Simulation summary

Formula & Symmetry & Theory & Result & observed \\
\hline
monoclinic Cs₂ZnGe₃S₈ & P2₁/c & AM05 & length of lattice vector a 7.297 angstrom; b-axis lattice constant 16.983 angstrom; c 15.713 angstrom; crystallographic angle β 119.64 ° & - \\
ThO2 & Fm-3m & PBE0 & length of lattice vector a 5.583 angstrom & a = 5.584 Å (C1 (fluorite)) \\
tetragonal TmAu₂ & I4/mmm & r2SCAN+D4 & E_f -0.96 eV per atom & - \\
hcp Tb & P63/mmc & revPBE+D3 & single-crystal elastic constant C33 86.5 GPa; single-crystal elastic constant C44 22.8 GPa; single-crystal elastic constant C66 25.9 GPa & C33 72.25 GPa (α, hcp, single crystal, 300 K, adiabatic), C44 21.4 GPa (α, hcp, single crystal, 300 K, adiabatic) \\